Computed values

O adatom on MnP-type NiSi(010), one per surface cell, slab cell with in-plane area A = 114 Å^2 | DFT-r2SCAN | average Si–O bond length between deposited atoms and the substrate: 1.70 angstrom
fluorite NiSi2(111) slab with 15.9 O atoms per nm² placed at random on its Si-terminated surface and then annealed, average of 2 samples, as-cut top layer 0.78 Å above the next (Ni) layer, surface cell area 151 Å² | DFT-r2SCAN | average Si–O bond length between deposited atoms and the substrate: 1.65 angstrom
fluorite CoSi2(100) slab with 8.0 O atoms per nm² placed at random on its Si-terminated surface and then annealed, mean of 2 realizations, slab cross-section 113 Å² | DFT-r2SCAN (remark: the bare face reconstructs in this cell) | average Si–O bond length between deposited atoms and the substrate: 1.71 angstrom
C54 TiSi2(001) under a thin melt-quenched SiO2 layer, layer of 38 atoms per nm², mean of 2 samples, 157 Å² surface cell, with a the shortest axis and c the longest | DFT-r2SCAN (remark: a learned potential made the layer; the bare face reconstructs in this cell) | average Si–O bond length between deposited atoms and the substrate: 1.75 angstrom | average Ti–O bond length between deposited atoms and the substrate: 2.05 angstrom | average Ti–Si bond length between deposited atoms and the substrate: 2.75 angstrom